Calculated properties

rutile SnO2 (space group P42/mnm), In on Sn's site next to Nb on Sn's site, charge +1, spin 1/2, about Cs symmetry, nucleus: Sn with 6 O at 1.99 to 2.16 Å, 2.16 Å from the atom with the most spin / DD-PBE0 on HSE06 geometries (remark: the isotropic part lacks core polarization) / isotropic ¹¹⁹Sn hyperfine coupling constant A_iso 113 MHz / anisotropic part (A∥ − a)/2 of the ¹¹⁹Sn hyperfine interaction 4.45 MHz